{"formula": "Ga2NiBa(001) surface", "sg": "#63", "case": "7.1 Å film", "xc": "hybrid DFT (HSE06)", "electronic DOS in a window of about ±0.2 eV centered on the Fermi energy [states/eV per atom]": 0.433}
{"formula": "GaSb(100) surface", "sg": "#119", "case": "8.2 Å film", "xc": "HSEsol", "remark": "doubtful: it includes the strain energy of another functional's geometry", "surface energy γ [J/m2]": 0.53}